We ran r2SCAN with spin–orbit coupling on CaNbVIr2 (I-4m2, No. 119) and found that its MAE per unit volume is 0.82 MJ/m³ and its magnetocrystalline anisotropy energy is 0.50 meV per magnetic atom.